Calculated properties

| Formula | System | Method | Remark | Activation energy of the reverse reaction from the separately adsorbed products [eV] |
|---|---|---|---|---|
| formation of HCO* and OH* from HCOOH* on ruthenium (101̄5) precovered with C₂H₅ at an areal density of 5.9 × 10¹⁴ cm⁻² | surface cell area 1.35 nm² | optB88-vdW//rev-vdW-DF2 | the same calculation in rev-vdW-DF2 missed its lab check on clean surfaces' barriers; the layer rearranges into a higher form than its reference, and a lower one may exist; the layer rearranges into a lower form than its reference; the layer has a lower arrangement that the search missed; the barrier may be too high, as the path starts above the reactants' lowest state; the search may have missed a lower arrangement of the layer | 1.32 |